DFT results

Br4 Cl2 Re1 Tl2(1 1 0) surface (C2/m), 17.2 Å slab
functional: HISS
remark: not the ground state
EA: 4.1 eV

Al1 O3 V1(1 0 0) surface (P21/m), 19.6 Å slab
functional: r2SCAN meta-GGA
remark: not the ground state
EA: 4.1 eV